bare TiN(100), reaction RuO4 → RuO3* + O* at a full inhibitor layer of diethyl sulfide (bound by Et2S → C2H5S* + C2H5*; 2.2 per nm²), 1.78 nm² cell by r²SCAN+rVV10 (remark: not checked against measurements; an unconfirmed saddle; its electronic state is in doubt; other bonds change too) => surface reaction barrier starting from the adsorbed state 0.15 eV